DFT results

- YSc$_{2}$ZnN [P4/mmm]: MACE-MPA-0 (machine-learned potential) lowest optical phonon at the zone centre (negative if imaginary) 107.3 cm⁻¹
- TiW$_{2}$CuCo$_{8}$ [P3m1]: MACE-MPA-0 (machine-learned potential) lowest optical phonon at the zone centre (negative if imaginary) 48.97 cm⁻¹